First-principles data

the reaction Cu(P(CH3)3)(Cp)* → Cu(cyclo[CCHCHCHCH])(P(CH3)3)* + H* on Al-terminated θ-CuAl2(001) precovered with 21.9 Cu per nm² (supercell area of 1.83 nm²) was studied in r²SCAN+rVV10//rev-vdW-DF2 (remark: the same calculation in rev-vdW-DF2 missed its lab check on clean surfaces' barriers; an adsorbate's ring lies on the surface, and has nearly left its metal; it may split as it lands; the layer has a lower arrangement that the search missed; the surface itself rearranges; the layer is metastable), where its activation energy from the adsorbed reactant equals 1.22 eV.
Within optB86b-vdW on r²SCAN geometries, vacancy-mediated silicon diffusion in RhAl intermetallic (Pm-3m, no. 221) (initial configuration Si on Rh site plus V(Rh), ground-state pair has Si shifted to the Al site) (remark: the same calculation in r2SCAN missed its lab check; an upper bound) is found to have an activation energy of diffusion at a fixed vacancy concentration of 2.72 eV.
Ni(cyclo[C(CHCH3)CHCHCHCH]) adsorbed on Ni-terminated δ-Ni2Si(100) (axes b < a < c) precovered with 15.3 Si per nm² (supercell area of 1.05 nm²) was studied in rev-vdW-DF2, where its Bader charge on the adsorbate (net) equals -0.94 e, its work function change upon adsorption, ΔΦ equals -0.63 eV and its maximum harmonic vibrational wavenumber of the adsorbate equals 3150 cm⁻¹.
HfO2:(Sc,H) in the polar Pca2₁ phase, 3.12% cation-site Sc and 1.56% anion-site H (cell relaxed to zero stress, single Hf31ScO63H SQS, all units switched together through Pbcm, oxygen penetrating the cation planes) was studied in r²SCAN+rVV10, where its average volume per cation in the transition-state structure equals 32.28 Å³ and its theoretical band gap Eg (at the transition state) equals 4.9 eV.
A Zn atom (with a share of the trapped electrons; neighbours O at 1.96, 2.03 and 2.24 Å; nearest metal Zn at 2.52 Å; 1.94 Å from the defect) at an O vacancy holding one H (charge -1; as H on metal; the missing O was bonded to 1 In and 3 Zn; nearest metals Zn at 1.7 Å, Zn at 1.9 Å, In at 2.1 Å, Zn at 2.6 Å and Zn at 2.9 Å) in amorphous indium-zinc oxide (1:5 In:Zn) was studied in LAK ΔSCF on r²SCAN geometries (remark: not checked against measurements; a learned potential made the glass; it may ionize in a larger cell; metals trap two of the electrons, and in HSE06 such forms are almost never as stable as charge +1; without the cell's charged background, about 0.2 eV higher per unit of positive charge), where its zinc 2p core-level binding energy minus its mean value in the film without defects equals -0.48 eV.
Within HSE, the F_O defect in amorphous In2O3 (O site, first-shell In at 2.12, 2.12, 2.18 and 2.25 Å in the undefected cell) (remark: a learned potential made the glass; not checked against measurements; one site in one model) is found to have a Fermi level, counted upwards from the conduction band minimum, at which the ion takes two electrons and parts into a neutral O vacancy and a distant ion (charge +1) of 1.05 eV.
the second transition state in the aqueous cleavage of the Si-N bond of Si(NH2)(OH)2-N(SiH3)2 (a cluster model of silicon nitride) by two HF (3 further explicit waters, etchant at 1 mol/L, its parts already together, associative path; at this point: Si-F forms and H transfer) was studied in B3LYP-D4/C-PCM, where its internuclear distance of the scissile Si–N bond to the leaving group equals 1.788 Å, its magnitude of the imaginary wavenumber equals 190 cm⁻¹, its forming Si–F bond distance equals 2.259 Å and its forming bond–leaving group bond angle equals 170 deg.
Within optB88-vdW//rev-vdW-DF2, the reaction Zr(N(CH3)2)2(Cp)* → Zr(N(CH3)2)(Cp)* + N(CH3)2* on Al-terminated D023-ZrAl3(110) (remark: this method puts whole depositions too far uphill) is found to have a ΔrE for separately adsorbed species of -0.74 eV.
Within CCSD(T)//ωB97X-D3(BJ), the gas-phase oxidative addition Ir(MeCp) + Cl2 → Ir(MeCp)Cl2 (remark: the same calculation in ωB97M-V missed its lab check on transition metals' reaction enthalpies; strong spin-orbit coupling is left out) is found to have a ΔHr(T = 298 K) of -607.1 kJ/mol.
The reaction Si-O + HCl → Si-Cl + H-O of one molecule with one Si-O bond in Si30B8O72 model of borosilicate glass with four B for every 15 Si (at one Si–O–B site with a 137° angle, chosen for a low-energy product, scissile bond 1.63 Å, 4 O on the attacked Si, 1 B and 1 Si on the leaving O) was studied in rev-vdW-DF2 on r²SCAN+rVV10 geometries (remark: barely checked against measurements; the glass is a bond-switching model; probably about 0.2 eV too low, to judge by coupled cluster on molecules), where its E(TS) − E(free molecule) − E(empty glass) equals 1.17 eV and its activation barrier ΔE‡ referenced to the molecule's most stable precursor state at the bond equals 0.47 eV.
A C atom (in C3H10NSi; bonded to 3 H and Si; one of 3 alike) of the adsorbed product of the step SiMe3(NHSiMe3) → SiMe3* + NHSiMe3* on TiN(100) (clean surface) (at a coverage of 0.86/nm²) was studied in PBEsol ΔSCF on r²SCAN+rVV10 geometries (remark: its lab check passed, but had no case like this; the program warned about the relaxation's electronic state; the product may have lower forms; the hole is probably overscreened in this small cell; a charge-transfer final state, so the main line may lie higher), where its binding energy of the C 1s photoemission line (zero at the Fermi level, calibrated using one measured line) equals 285.43 eV.
the reaction HCl* → Cl* + H* on Si-terminated PtSi(011) (axes b < a < c) precovered with 6.3 Cl per nm² (supercell area of 1.58 nm²) was studied in harmonic transition-state theory on rev-vdW-DF2 (remark: this method missed its lab check on clean surfaces' barriers; the surface itself rearranges), where its log10 k_fwd (s⁻¹) at 200 °C equals 4.5, its log10 k_fwd (s⁻¹) at 300 °C equals 5.7, its log10 k_fwd (s⁻¹) at 400 °C equals 6.4 and its log10(reaction probability per collision from the gas) at 300 °C, site blocking by the layer ignored equals -7.0.
Within r²SCAN+rVV10, a regular Si-O bond near the interface of HfO2/nitrided SiO2 on Si(001) (1.4 Å into the amorphous SiO2 from interface 2, the first interface of SiO2 with HfO2, total charge 0, reaction: among the atoms of Si-O + a free H atom, a step that breaks Hf-O and Hf-O and forms Hf-O, Hf-O, Hf-O and O-H) (remark: one path at one site in one model; a more direct path may be much lower; the path may cross electronic states; may include a change elsewhere in the stack; not checked against measurements) is found to have an ETS − EIS of 1.06 eV.
Within DD-RSH-CAM, Er on Hf's site in 1T-HfS2 (P-3m1) (remark: this method missed its lab check) is found to have a q_max (stable charge states) of 0.00 e and a lowest stable defect charge state of -1 e.
the gas-phase dissociative ionization e⁻ + SiH2(NMe2) → SiH2 + NMe2⁺ (rearranged) + 2 e⁻ was studied in ωB97M-V//ωB97X-D3(BJ) (remark: not checked against measurements), where its Eth (thermochemical, 0 K) equals 8.62 eV.
Within TASK on r²SCAN+rVV10 geometries, an orthorhombic (Pca2_1) HfO2(001) ferroelectric capacitor with Hf(0001) electrodes at zero bias (8 cation layers thick, hcp Hf strained to match the film, abrupt interfaces, single domain, polarization relative to cubic fluorite) (remark: the same calculation in r2SCAN+rVV10 missed its lab check; the electrode is strained by up to 5.6%; includes any change in the interface's bonding) is found to have a change in electron Schottky barrier height on polarization reversal (P away from minus toward the electrode) of -0.64 eV.
gaseous Bi(vinyl)2 (name: divinylbismuth) was studied in binary-encounter-Bethe (BEB) theory on G0W0 levels//ωB97X-D3(BJ) (remark: not checked against measurements), where its electron collisional ionisation rate coefficient in a Maxwellian plasma with kT_e = 2 eV equals 1.1e-15 m³/s, its electron collisional ionisation rate coefficient in a Maxwellian plasma with kT_e = 3 eV equals 6.4e-15 m³/s, its electron collisional ionisation rate coefficient in a Maxwellian plasma with kT_e = 5 eV equals 3.2e-14 m³/s and its electron collisional ionisation rate coefficient in a Maxwellian plasma with kT_e = 10 eV equals 1.4e-13 m³/s.
Within r²SCAN, Ta at the coincidence interface of W(001) with TiN(001) (one solute atom per 0.80 nm², matched at 8:9 surface cells, rotated by 45°, TiN strained by -0.2% and -0.2%) (remark: this method missed its lab check; an idealized interface, with no sites tried inside the TiN) is found to have a ΔW_sep per solute atom (Rice-Wang), solute on the TiN fracture surface, negative for embrittlement of 4.74 eV and a ΔW_sep/A, solute on the TiN fracture surface of 0.95 J/m².
Within PBEsol ΔSCF on r²SCAN+rVV10 geometries, a surface Ge atom (bonded to 3 Ge, and to Ti of the adsorbate; 0.2 Å above the adsorbate-free surface's top heavy atom) beside the adsorbed product of the step Ge-H* + Ti(NMe2)4 → Ge-Ti(NMe2)3* + HNMe2 on Ge(100)-(2×1):H with H–Ge–Ge–H dimers (at a coverage of 0.78/nm²) (remark: its lab check passed, but had no case like this; a 3p hole stands in for the 3d one; the product may have lower forms) is found to have a BE(Ge 3d5/2) relative to E_vac of the surface prior to adsorption (single-line experimental calibration) of 33.34 eV and a germanium 3d5/2 core-electron binding energy shift (ΔCEBE) from the same level in the substrate of -0.36 eV.
the molybdenum boride MoB (I4_1/amd, no. 141) (Fuchs–Sondheimer p = 0, no grain-boundary scattering, averaged over orientations) was studied in PBEsol + a Boltzmann size-effect model (remark: not checked against measurements; its bulk resistivity comes from a calculation that missed its lab check), where its ρ(295 K) of a square wire, w = h = 5 nm equals 34.0 micro-ohm cm, its ρ(295 K) of a square wire, w = h = 10 nm equals 23.3 micro-ohm cm, its ρ(295 K) of a square wire, w = h = 20 nm equals 18.0 micro-ohm cm and its ρ(295 K) of a square wire, w = h = 50 nm equals 15.0 micro-ohm cm.
Within transition-state theory on RPBE//r²SCAN+rVV10, the reaction Bi(CH3)3(g) → Bi(CH3)2* + CH3* (dissociative adsorption; Bi(CH3)2 goes to the Sb atom and CH3 to the Ga atom) at two bonded surface atoms (bare Ga and bare Sb) on bare GaSb(110) surface (1.58 nm² supercell) (remark: r2SCAN+rVV10 missed its lab check on barriers; a higher saddle may lie on the way) is found to have a base-10 logarithm of the per-site rate (s⁻¹, per free site) of barrier crossing from the gas at 1 Torr and 400 °C of -9.2, a base-10 logarithm of the per-site rate (s⁻¹, per free site) of barrier crossing from the gas at 1 Torr and 550 °C of -7.2 and a base-10 logarithm of the per-site rate (s⁻¹, per free site) of barrier crossing from the gas at 1 Torr and 700 °C of -5.8.
gas-phase HBr activation by RhH(CO)3 through oxidative addition to yield RhH2Br(CO)3 was studied in ωB97X-D3(BJ), where its d(Br–H) of the broken bond in the product equals 3.03 Å, its Br–H Mayer bond order in the product (broken bond) equals 0.00, its r_Rh–Br (new bond, product geometry) equals 2.54 Å, its product Mayer bond order for the newly created Rh–Br bond equals 0.82, its r_Rh–H (new bond, product geometry) equals 1.56 Å and its product Mayer bond order for the newly created Rh–H bond equals 0.83.
The gold–iron complex (Au_Si–Fe_i) in diamond cubic Si (Fd-3m, no. 227) (charge -1, spin 2, about Cs symmetry, nucleus: Si with 4 Si at 2.34 to 2.41 Å and 1 Fe at 2.57 Å, 2.57 Å from the atom with the most spin) was studied in PBEsol on HSE06 geometries (remark: the ground state is unsure; another electronic state than HSE06's; not a gapped ground state in this method; the isotropic part lacks core polarization), where its isotropic hyperfine constant a(²⁹Si) equals -4.46 MHz and its axial spin-dipolar term b of the ²⁹Si A-tensor (A∥ = a_iso + 2b) equals 1.09 MHz.
An O atom (of a hydroxyl; neighbours Ga at 2.18 Å (which has 6 O), In at 2.22 Å (5 O), In at 2.45 Å (6 O); H at 0.967 Å; 0.97 Å from the defect) at an O vacancy holding two H (charge +2; as one H on metal and a hydroxyl; the missing O was bonded to 2 In and 1 Ga; nearest metals Ga at 1.9 Å, In at 2.2 Å, In at 2.2 Å, In at 3.4 Å and In at 3.7 Å) in amorphous indium-gallium oxide (2:1 In:Ga) was studied in r²SCAN (remark: such values missed their lab check; a learned potential made the glass), where its C_Q(¹⁷O) equals -6.54 MHz and its EFG asymmetry parameter η equals 0.49.
Within HSE, the magnesium–silicon complex (MgC–SiC) in cubic diamond (C) (charge -1, spin 1/2, about Cs symmetry, nucleus: Mg with 9 C at 1.80 to 2.22 Å and 1 Si at 2.22 Å, part of the defect, 1.8 Å from the atom with the most spin) (remark: the isotropic part lacks core polarization) is found to have a ²⁵Mg isotropic hyperfine coupling constant of 4.95 MHz and a ²⁵Mg axial hyperfine parameter b (A∥ = a + 2b) of -2.17 MHz.
Within r²SCAN on HSE06 geometries, Mg on Si's site next to P on Si's site in beta-Si3N4 (P63/m) (charge 0, spin 1/2, about C1 symmetry, nucleus: N with 1 P at 1.69 Å and 2 Si at 1.78 Å, 2.9 Å from the atom with the most spin) is found to have a ¹⁴N NQCC of -2.63 MHz and a spin density integrated over the atom's Voronoi cell of 0.045 electrons.
an intermediate of the gas-phase oxidative addition Mo(CH2CHCHCH2)2 + H2 → MoH2(CH2CHCHCH2)2 (triplet, with both the old and the new bonds) was studied in PW6B95-D3(BJ)//ωB97X-D3(BJ) (remark: not checked against measurements), where its enthalpy change from the free reactants at 298 K equals -2.9 kJ/mol.
antipolar Pbca-ZrO2 with 6.25% of the host cations replaced by aluminum and 6.25% by tantalum (epitaxial constraint: polar phase (001), biaxial strain 0%, orientation of lowest energy for this phase, 1 SQS, Zr28Al2Ta2O64) was studied in r²SCAN+rVV10, where its average Bader charge of Al equals 2.60 e, its average Bader charge of Zr equals 2.69 e, its average Bader charge of Ta equals 3.04 e and its average Bader charge of O equals -1.35 e.
Within ωB97X-D3(BJ), the gas-phase ligand exchange SnCl2 + Al(N(CH3)2)3 → Sn(N(CH3)2)Cl + Al(N(CH3)2)2Cl is found to have a Sn–N internuclear separation for the new bond in the first-listed product of 2.01 Å, a MBO(Sn–N) for the new bond in the first product of 1.04, a q_Sn (Hirshfeld, product 1) of 0.40 e, an Al-Cl distance (new bond, second product) of 2.10 Å, a MBO of the newly formed Al–Cl bond in product 2 of 1.13 and a Hirshfeld atomic charge of Al in the second reaction product of 0.57 e.
Within rev-vdW-DF2//r²SCAN+rVV10, the etch step PF3(g) → F (on 1 Ga) + PF2 (on 1 Ga and 1 N), with the surface's Ga-N formed, and Ga-N parted (PF3 breaking its P-F bond) on bare GaN(10-10) (0.99 nm² cell) (remark: not checked against measurements) is found to have an E(product) − E(separated reactants) of -1.75 eV.
a shorted capacitor of polar (Pca21) Hf0.5Zr0.5O2 (001) between Re(0001) electrodes (8 cation planes thick, ordered alloy, hcp Re strained to fit the film, abrupt single-domain model, polarization counted from cubic fluorite) was studied in r²SCAN+rVV10 (remark: the same calculation in HSE06 missed its lab check; the electrode is strained by up to 5.5%), where its n-type Schottky barrier with polarisation pointing away from the interface equals 1.55 eV, its electron barrier height for polarization directed toward the interface equals 2.47 eV, its depth of the valence-band maximum below the electrode Fermi level (P away from the interface) equals 3.09 eV and its hole barrier Φh at the interface with positive bound polarization charge equals 2.17 eV.
Lithium on the yttrium site (LiY) in yttrium aluminum nitride YAl3N4 (Cm, no. 8) (chemically ordered alloy) was studied in G0W0@r²SCAN + r²SCAN relaxation energies (remark: the host's gap may be too narrow; not converged with the cell's size; not checked against measurements), where its (+/2+) defect level above the top of the valence band equals 0.48 eV, its (0/+) defect level above the top of the valence band equals 1.02 eV, its (-/0) defect level above the top of the valence band equals 2.09 eV and its (2-/-) defect level above the top of the valence band equals 2.09 eV.